Calculated properties

Be2Zn3S4Se [I-4m2] was studied in DFT-PBEsol (remark: without LO-TO splitting), where its highest zone-center phonon equals 590 cm-1.
Within HISS, Y3Ni2Au [P4/mmm] (remark: without LO-TO splitting) is found to have a highest zone-center phonon of 186 cm-1.
Ga4PAsSb2 [P-4m2] was studied in WC (remark: without LO-TO splitting), where its highest zone-center phonon equals 328 cm-1.
Within BEEF-vdW, ScNb2Zn [P4/mmm] (remark: without LO-TO splitting) is found to have a highest zone-center phonon of 246 cm-1.
Within MACE-MPA-0 (machine-learned potential), ZrTiPd [P4/nmm] ((001) biaxial strain, ε = +1.6%) (remark: without LO-TO splitting) is found to have a highest zone-center phonon of 261 cm-1.
YMgAl4 [F-43m] was studied in HISS (remark: without LO-TO splitting), where its highest zone-center phonon equals 397 cm-1.
Within DFT (r2SCAN), Cu2IrZn [P4/mmm] (remark: without LO-TO splitting) is found to have a highest zone-center phonon of 239 cm-1.
Heusler ZrPd2Al [Fm-3m] (+3% biaxial strain in the (001) plane) was studied in hybrid DFT (HSE06) (remark: without LO-TO splitting), where its highest zone-center phonon equals 266 cm-1.
ZrSn2O6 [P-31m] (on the lattice of ZrGe2O6) was studied in rigid-ion Morse (force field) (remark: without LO-TO splitting), where its highest zone-center phonon equals 1039 cm-1.
Within PET-OMat-S (machine-learned potential), V2Co [I4/mcm] (remark: without LO-TO splitting) is found to have a highest zone-center phonon of 372 cm-1.
Within PET-OMAD-S (machine-learned potential), BaRh2Cu [R-3m] (remark: without LO-TO splitting) is found to have a highest zone-center phonon of 237 cm-1.
Within vdW-DF-cx, Rb4TeSe [P4/mmm] (remark: without LO-TO splitting) is found to have a highest zone-center phonon of 107 cm-1.